Simulation summary

With r2SCAN+rVV10 with HSE06 band edges, we obtain for cubic K₂O(111)/trigonal Sm₂O₂Se(01-11) (remark: 4f levels left out) a valence band offset (film relative to the substrate) of 1.72 eV and a conduction band offset (film relative to the substrate) of 1.96 eV. With r2SCAN+rVV10 with HSE06 band edges, we obtain for Fm-3m KCl(110) on F-43m ZnS(110) a valence band offset (film relative to the substrate) of -1.34 eV and a conduction band offset (film relative to the substrate) of 1.85 eV. Calculations on cubic C(110)/rhombohedral CdCN₂(01-12), coincidence cell 2 with r2SCAN+rVV10 with HSE06 band edges yield a valence band offset (film relative to the substrate) of 0.751 eV and a conduction band offset (film relative to the substrate) of 2.46 eV. With r2SCAN+rVV10 with HSE06 band edges, we obtain for cubic MgAl₂O₄(110)/rhombohedral RbNdO₂(10-14) (remark: 4f levels left out) a valence band offset (film relative to the substrate) of -1.10 eV and a conduction band offset (film relative to the substrate) of 1.38 eV. With r2SCAN+rVV10 with HSE06 band edges, we obtain for orthorhombic AlGaN₂(010) [wurtzite (10-10)]/hexagonal AlN(10-10) a valence band offset (film relative to the substrate) of 0.377 eV and a conduction band offset (film relative to the substrate) of -0.879 eV. Calculations on antifluorite Mg₂Si(110)/mullite-type Bi₂Al₄O₉(010) with r2SCAN+rVV10 with HSE06 band edges yield a valence band offset (film relative to the substrate) of 3.24 eV and a conduction band offset (film relative to the substrate) of -0.0782 eV. With r2SCAN+rVV10 with HSE06 band edges, we obtain for matlockite-type PbBrF(001)/zinc-blende BeTe(110) a valence band offset (film relative to the substrate) of -2.17 eV and a conduction band offset (film relative to the substrate) of -1.29 eV. With r2SCAN+rVV10 with HSE06 band edges, we obtain for orthorhombic CaTiO₃(010)/perovskite CaSnO₃(010) a valence band offset (film relative to the substrate) of 0.280 eV and a conduction band offset (film relative to the substrate) of -0.00164 eV. With r2SCAN+rVV10 with HSE06 band edges, we obtain for tetragonal BaWO₄(001)/sulvanite-type Cu₃VSe₄(100) a valence band offset (film relative to the substrate) of -3.22 eV and a conduction band offset (film relative to the substrate) of 1.30 eV. Calculations on Fm-3m KBr(110) on F-43m CdTe(110), fit 2 with r2SCAN+rVV10 with HSE06 band edges yield a valence band offset (film relative to the substrate) of -2.38 eV and a conduction band offset (film relative to the substrate) of 1.84 eV. With r2SCAN+rVV10 with HSE06 band edges, we obtain for olivine-type BeAl₂O₄(101)/orthorhombic MgSiN₂(010) a valence band offset (film relative to the substrate) of -1.34 eV and a conduction band offset (film relative to the substrate) of 1.47 eV. Calculations on cubic Si(111)/cubic C(111) with r2SCAN+rVV10 with HSE06 band edges yield a valence band offset (film relative to the substrate) of 0.936 eV and a conduction band offset (film relative to the substrate) of -3.25 eV. In experiments on C on Si, the Schottky barrier for holes is 0.45 eV (298 K, mechanically exfoliated graphene contact, p-type Si, approximate) and the Schottky barrier for electrons is 0.52 eV (single crystal, graphene contact on flat n-type Si, zero bias, ideality factor 3.9, interfacial insulating layer likely, Richardson plot). With r2SCAN+rVV10 with HSE06 band edges, we obtain for rock-salt LuN(100)/cubic InP(110) a valence band offset (film relative to the substrate) of 0.415 eV and a conduction band offset (film relative to the substrate) of 0.0966 eV. Calculations on tetragonal CuInSe₂(110)/cubic CuI(110) with r2SCAN+rVV10 with HSE06 band edges yield a valence band offset (film relative to the substrate) of 0.0536 eV and a conduction band offset (film relative to the substrate) of -1.76 eV. With r2SCAN+rVV10 with HSE06 band edges, we obtain for cubic Li₂S(111)/trigonal Ac₂O₃(0001) a valence band offset (film relative to the substrate) of 0.237 eV and a conduction band offset (film relative to the substrate) of -0.319 eV. With r2SCAN+rVV10 with HSE06 band edges, we obtain for P-4m2 Si3Ge(112) [diamond structure (110)] on R-3 ZnSnF6(01-12) a valence band offset (film relative to the substrate) of 5.34 eV and a conduction band offset (film relative to the substrate) of -0.157 eV. Calculations on hexagonal GaN(10-10)/orthorhombic InS(101) with r2SCAN+rVV10 with HSE06 band edges yield a valence band offset (film relative to the substrate) of -1.14 eV and a conduction band offset (film relative to the substrate) of 0.175 eV. Calculations on TiO₂(112) [I4₁/amd]/cubic AlP(110), coincidence cell 2 with r2SCAN+rVV10 with HSE06 band edges yield a valence band offset (film relative to the substrate) of -2.54 eV and a conduction band offset (film relative to the substrate) of -1.21 eV. Calculations on Fm-3m NaI(100) on Aea2 Si2CN4(100) with r2SCAN+rVV10 with HSE06 band edges yield a valence band offset (film relative to the substrate) of 0.573 eV and a conduction band offset (film relative to the substrate) of -0.727 eV. With r2SCAN+rVV10 with HSE06 band edges, we obtain for orthorhombic Bi₂SiO₅(100)/tetragonal CuBSe₂(101) a valence band offset (film relative to the substrate) of -2.66 eV and a conduction band offset (film relative to the substrate) of -1.26 eV. With r2SCAN+rVV10 with HSE06 band edges, we obtain for Fm-3m NaI(110) on R-3m KNdTe2(10-14) (remark: 4f levels left out) a valence band offset (film relative to the substrate) of -1.61 eV and a conduction band offset (film relative to the substrate) of 1.27 eV. With r2SCAN+rVV10 with HSE06 band edges, we obtain for trigonal Tm₂O₂S(0001)/orthorhombic Ag₃PS₄(010) (remark: 4f levels left out) a valence band offset (film relative to the substrate) of -0.407 eV and a conduction band offset (film relative to the substrate) of 1.43 eV. With r2SCAN+rVV10 with HSE06 band edges, we obtain for orthorhombic Mg₂SiO₄(100)/tetragonal Ca₄As₂O(001) a valence band offset (film relative to the substrate) of -4.05 eV and a conduction band offset (film relative to the substrate) of 0.867 eV. Calculations on rhombohedral YOF(0001)/hexagonal MoS₂(0001) with r2SCAN+rVV10 with HSE06 band edges yield a valence band offset (film relative to the substrate) of -1.99 eV and a conduction band offset (film relative to the substrate) of 3.22 eV.